{"formula": "beta-silicon nitride", "case": "C-for-Si substitution, charge +1, spin 1/2, about Cs symmetry, nucleus: C with 3 N at 1.37 to 1.40 Å, part of the defect, 2.51 Å from the atom with the most spin", "xc": "r2SCAN on HSE06 geometries", "net unpaired spin inside the atomic Voronoi polyhedron [electrons]": -0.002}
{"formula": "IGZO", "sg": "P2/m, monoclinic", "case": "complex of a N-for-O substitution and a vacant O site, ordered-cation model, one O site coordinated by 2 Ga and 2 Zn at 2.03 Å on average, another O site by 3 In and 1 Zn at 2.12 Å on average, total magnetization 0 μB (q = +3) and 1 μB (q = +2)", "xc": "HSE06", "remark": "one charge is never the lowest (negative U); a lower electronic state was found; the pair isn't bound at some charges; an unsure charge correction; one vibration describes it poorly; such values missed their lab check", "dimensionless Huang–Rhys coupling constant S for the defect relaxing in charge state +3 from its charge +2 geometry": 69, "effective mode energy in charge state +3, one-dimensional +3/+2 configuration coordinate [meV]": 28, "effective mode energy in charge state +2, one-dimensional +3/+2 configuration coordinate [meV]": 36}
{"formula": "polar dissociation of an isolated InH(NH2) molecule to In(NH2)⁺ and H⁻ by electron impact", "xc": "PBE0-D3(BJ)//ωB97X-D3(BJ)", "remark": "not checked against measurements", "thermochemical reaction threshold ΔE(0 K) [eV]": 8.29}
{"formula": "the reaction Al(CH3CH(CH2)CH3)2* → Al(CH3CH(CH2)CH3)* + CH3CH(CH2)CH3* on Al/Ni-terminated NiAl(110)", "xc": "harmonic transition-state theory on RPBE//rev-vdW-DF2", "remark": "the saddle has no imaginary mode on a rigid slab", "log10 of the rate constant of the forward reaction in s⁻¹ at 200 °C": 5.8, "log10 of the rate constant of the forward reaction in s⁻¹ at 300 °C": 6.9, "log10 of the rate constant of the forward reaction in s⁻¹ at 400 °C": 7.6, "log₁₀(k_−1/s⁻¹), reverse step, per site with θ = 1 for each reacting adsorbate, T = 300 °C": 9.2}
{"formula": "Ta(OH) + F⁻ channel of DEA to gaseous TaF(OH)", "xc": "PBE0-D3(BJ)//ωB97X-D3(BJ)", "remark": "not checked against measurements; a ground state's spin is unsure", "thermochemical reaction threshold ΔE(0 K) [eV]": 3.55}
{"formula": "single Re atom on suspended single-layer 1H-MoS2 with one V_S in the top face", "xc": "r2SCAN+rVV10", "remark": "this method missed its lab check; a second code binds it more weakly; a lower state that displaces an atom of the sheet isn't counted", "−ΔE_ads at the most stable site, relative to the free atom [eV]": 4.71}
{"formula": "Co(CH2CHCH2)(CO)2 adsorbed on the Al/Co termination of CoAl(110)", "xc": "rev-vdW-DF2", "q_ads (Bader) [e]": -1.48, "ΔΦ upon adsorption (1 adsorbate per 0.91 nm²) [eV]": -0.10, "wavenumber of the stiffest harmonic adsorbate mode [1/cm]": 3090}
{"formula": "fcc Al symmetric tilt GB (Σ = 25, GB plane (710), tilt axis [001])", "xc": "PBEsol", "remark": "not checked against measurements", "W_sep (work of separation) [J/m²]": 1.77}
{"formula": "first transition state in the aqueous cleavage of the Zn-O bond of Zn(OH)(H2O)2-OSn(OH)3 (a cluster model of an oxide of In, Ga, Zn or Sn, such as IGZO or ITO) by HF", "case": "3 further explicit waters, etchant at 1 mol/L, a path on which the metal first binds the new group; at this point: Zn-F forms", "xc": "B3LYP-D4/C-PCM", "interatomic distance r(Zn-O) for the bond to the departing group [angstrom]": 1.973, "abs(ν_imag) [1/cm]": 124, "internuclear distance of the nascent Zn–F bond [angstrom]": 2.531, "angle θ between the incipient bond and the bond to the leaving group (LG) [degrees]": 91}
{"formula": "the sublimation Ga2I6(s) → Ga2I6(g)", "case": "molecular crystal, space group P21/c, 2 formula units per primitive cell", "xc": "rev-vdW-DF2", "remark": "this method missed its lab check on differences between like compounds; this functional's sublimation energies depend on the pseudopotentials", "electronic sublimation energy (no vibrational corrections) [kJ/mol]": 130.5, "solid-to-gas enthalpy change at 298 K [kJ/mol]": 125.6, "energy cost of breaking up the lattice into free molecules without geometry relaxation [kJ/mol]": 132.3, "intramolecular energy change on going from the crystal conformation to the relaxed gas-phase conformation [kJ/mol]": -1.8}
{"formula": "amorphous Ga-Zn mixed oxide with a molar Ga-to-Zn ratio of 2:1", "case": "H atom (neighbours Ga at 1.58 Å (which has 3 O), Zn at 1.92 Å (3 O); nearest O at 2.53 and 2.62 Å) at an O vacancy holding one H (charge 0; as H on metal; the missing O was bonded to 2 Ga and 1 Zn; nearest metals Ga at 1.9 Å, Ga at 2.0 Å, Zn at 2.1 Å, Ga at 2.6 Å and Zn at 3.1 Å)", "xc": "HSE06 on r2SCAN geometries", "remark": "not checked against measurements; a learned potential made the glass; this form is never the stable one in HSE06", "¹H a_iso [MHz]": 4.9, "¹H hyperfine interaction along the principal axis of weakest coupling [MHz]": 3.8, "principal value of A(¹H) with the second-largest magnitude [MHz]": 4.0, "largest-magnitude principal value of the ¹H hyperfine tensor [MHz]": 6.7}
{"formula": "gaseous InBr3", "case": "name: indium tribromide", "xc": "B2GP-PLYP-D3(BJ)//ωB97X-D3(BJ)", "remark": "not checked against measurements", "vertical ionization energy [eV]": 10.82, "adiabatic ionization potential [eV]": 10.15, "vertical EA [eV]": 1.28, "electron affinity (adiabatic) [eV]": 2.42, "vertical photodetachment energy of the anion [eV]": 3.33}
{"formula": "diamond(100)-(2×1), with one H on each dimer atom", "case": "band of the C-H stretch of CH bonded to three C (mixed with the motion of the slab's own bonds; 16 modes per cell), cell covering 1.0 square nanometres", "xc": "r2SCAN+rVV10", "remark": "not checked against measurements", "I_IR per cell (E ⊥ surface) [km/mol]": 160}
{"formula": "Pt2Si3", "sg": "P6_3/mmc, hexagonal", "xc": "RPBE//rev-vdW-DF2", "remark": "has imaginary modes", "ΔE_f [eV per atom]": -0.5}
{"formula": "electron-impact cracking of SnF(OH)3 gas to Sn(OH)3⁺ + F + 2e⁻", "xc": "ωB97M-V//ωB97X-D3(BJ)", "remark": "not checked against measurements", "thermochemical reaction threshold ΔE(0 K) [eV]": 12.86}
{"formula": "a shorted capacitor of polar (Pca21) Hf0.5Zr0.5O2 (111) between Ru(0001) electrodes", "case": "6 cation planes thick, ordered alloy, hcp Ru strained to fit the film, abrupt single-domain model, polarization counted from cubic fluorite, with Y in place of all the outermost cations and 1/2 O removed for each outermost cation at its top interface, polarized away from the top interface", "xc": "RPBE on r2SCAN+rVV10 geometries", "remark": "the same calculation in HSE06 missed its lab check", "electron Schottky barrier height with polarization pointing away from the interface [eV]": 2.30, "n-type SBH (polarization into the interface) [eV]": 1.78, "p-type SBH (polarization away from the interface) [eV]": 1.82, "hole barrier Φ_h at the interface with positive bound polarization charge [eV]": 2.34}